First-principles data

## N₅Nb₄Ta (No. 38)
MACE-MPA-0 (machine-learned potential) results
compression modulus: 406 GPa

## CuGaGe (No. 216)
PET-OMAD-S (machine-learned potential) results
compression modulus: 85 GPa

## Au₄Cs₅I₂Rb (No. 12)
MACE-MPA-0 (machine-learned potential) results
compression modulus: 8 GPa

## Ag3Sc2Au2Zn (P-4m2)
PBEsol results
compression modulus: 117 GPa

## AlN (R3m)
PET-OMAD-S (machine-learned potential) results
compression modulus: 195 GPa
observed: AlN (wurtzite, P63mc): bulk modulus = 202 GPa

## In5GaAs2Bi4 (C2)
PET-OMAD-S (machine-learned potential) results
compression modulus: 40 GPa

## C₂MoSi (No. 186)
SevenNet-l3i5 (machine-learned potential) results
compression modulus: 272 GPa

## AsAu₂InSe₄ (No. 1)
r2SCAN results
compression modulus: 17 GPa

## AlGa₂InSb₄ (No. 38)
PBEsol results
compression modulus: 49 GPa

## Cl₄FrK₃ (No. 65)
PET-MAD-S 1.6 (machine-learned potential) results
compression modulus: 17 GPa

## Hg3STe2 (Imm2)
PET-MAD-S 1.6 (machine-learned potential) results
compression modulus: 43 GPa

## Na₂S₄ScY (No. 10)
MACE-MPA-0 (machine-learned potential) results
compression modulus: 44 GPa

## Al₃Co₂Fe₄Si₃ (No. 44)
MACE-MPA-0 (machine-learned potential) results
compression modulus: 254 GPa

## RhCo3Pt2 (P2/m)
PBEsol results
compression modulus: 244 GPa

## AsIn₄P₃ (No. 221)
HSE06 results
compression modulus: 83 GPa

## Lu₆N₃OS₂ (No. 12)
SevenNet-l3i5 (machine-learned potential) results
compression modulus: 141 GPa

## AgCd₂Se₄Tl (No. 121)
PBEsol results
compression modulus: 51 GPa

## NbMo2C2 (R-3m)
HSE06 results
compression modulus: 307 GPa

## Mg3CdSSeTe2 (Cm)
PBEsol results
compression modulus: 44 GPa

## AgZr4InC2 (P-6m2)
PBEsol results
compression modulus: 125 GPa

## K₂O₆SnW (No. 225)
PBEsol results
compression modulus: 171 GPa

## BCu₂GaS₄ (No. 82)
PBEsol results
compression modulus: 104 GPa

## AlI₄LiNa₂ (No. 139)
PET-OMat-S (machine-learned potential) results
compression modulus: 15 GPa

## C₂NbTa (No. 59)
r2SCAN results
compression modulus: 324 GPa